Simulation summary

[ωB97M-V/SMD//B3LYP-D4 with 12 explicit outer waters and a learned potential's vibrations] aqueous conversion of [Ce(C3H6NO2)(H2O)7]²⁺ (capped square antiprismatic, doublet, ligand bound by 1 amine N and 1 carboxyl O) to [Ce(C3H6NO2)(H2O)7]²⁺ (square antiprismatic, doublet, ligand bound by 1 carboxyl O), ligand, in any protonation state: L-alaninate (remark: not checked against measurements; unsure by about 10 kJ/mol): standard Gibbs energy change at 25 °C = 2.0 kJ/mol
[ωB97M-V/SMD//B3LYP-D4 with no outer waters] the aqueous conversion of [Co(C8H4O4)(H2O)5] (octahedral, quartet, ligand bound by 1 carboxyl O) to [Co(C8H4O4)(H2O)4] (octahedral, quartet, ligand bound by 2 carboxyl O), balanced by liquid water; ligand, in any protonation state: phthalate (remark: not checked against measurements): standard Gibbs energy change at 25 °C = 4.7 kJ/mol
[ωB97M-V/SMD//B3LYP-D4 with 12 explicit outer waters and a learned potential's vibrations] aqueous conversion of [Hf(H2P2O7)(OH)2(H2O)4] (pentagonal bipyramidal, singlet, ligand bound by 1 phosphoryl O, protonated at phosphoryl O ×2) to [Hf(H2P2O7)(OH)2(H2O)3] (pentagonal bipyramidal, singlet, ligand bound by 2 phosphoryl O, protonated at phosphoryl O ×2), balanced by liquid water; ligand, in any protonation state: pyrophosphate (remark: not checked against measurements; unsure by about 10 kJ/mol): standard Gibbs energy change at 25 °C = 34.0 kJ/mol
[ωB97M-V/SMD//B3LYP-D4 with no outer waters] aqueous conversion of [TiCl(OH)3(H2O)2]⁻ (distorted octahedral, doublet) to [TiCl(OH)3]⁻ (tetrahedral, doublet), balanced by liquid water (remark: not checked against measurements): standard Gibbs energy change at 25 °C = -0.3 kJ/mol